Simulation summary

SiGa [No. 194] / DFT (LDA) / density 4.717 g/cm³ / average distance from each atom to its closest neighbor 2.589 angstrom / lattice parameter along the a axis 3.784 angstrom / c 5.554 angstrom / shortest distance between gallium and a neighbouring atom 2.589 angstrom
ordered Sn1.5Ge0.5C [No. 186], -2.25% biaxial strain in the (0001) plane / DFT (r2SCAN) / strain perpendicular to the (0001) plane 0.982 %
In4PAs2Sb [No. 156] / revPBE+D3(BJ) (remark: doubtful: it includes the strain energy of another functional's geometry) / E_form 0.0 eV/atom
RhCoAl2 [No. 123] / DFT (PBE) / cell volume per atom 13 Å³ per atom